crystal; space group; case; functional; result
Mg3Hg2Se5; I-4m2; -0.75% biaxial strain in the (001) plane; DD-r2SCANH; calculated band-gap energy 1.6 eV
W3NbSe8; Imm2; -; r2SCAN+D3(BJ); density of states N(E) averaged over approximately EF ± 0.4 eV 0.261 states/eV per atom
CaPbMo2O8; I-4; -; r2SCAN; effective mass of electrons 2.12 m_0
SnHgSeTe; R3m; -; RPA@r2SCAN; energy relative to the Amm2 phase -60.43 meV/atom
AgAuCl6; P312; ε_biax = +0.75% in the (0001) plane; HSE06; volume per atom 25 Å³/atom
CoMgO2; Pmmm; -; HLE16; maximum site-projected spin moment 2.450 μ_B
Sn2SiGe2; R3m; ε_biax = +1.2% in the (0001) plane; GFN1-xTB (tight binding); "E_strained − E_unstrained 2.154 meV/atom; mean in-plane normal stress in the tension-positive convention 0.987 GPa"
Sn8Ni2Co; P-1; -; BEEF-vdW; volume per atom 23 Å³/atom
SrBa3Ge2O6; P-3m1; under biaxial strain of +2% in the (10-10) plane, other dimensions fixed; rMS-RPBEl; harmonic mean of the directional hole effective masses 1.028 m_0
diniobium carbide; P-3m1; under biaxial strain of +2.25% in the (10-10) plane, other dimensions fixed; HSE06; "density of states N(E) averaged over approximately EF ± 0.2 eV 0.220 states/eV per atom; mean Fermi velocity ⟨vF⟩ 3.698 10⁵ m/s; E_strained − E_unstrained 23.40 meV/atom; mean in-plane normal stress in the tension-positive convention 11.59 GPa"
Cu3Pt; Pmm2; -; r2SCAN; "mean nearest-neighbour distance 2.562 angstrom; a 2.761 angstrom; cell length b 4.220 angstrom; cell parameter along the c axis 4.345 angstrom; average distance from the Pt site to its 12 nearest neighbors 2.623 angstrom"
Pt5Ni3; R-3m; -; EAM (force field); bulk modulus 234 GPa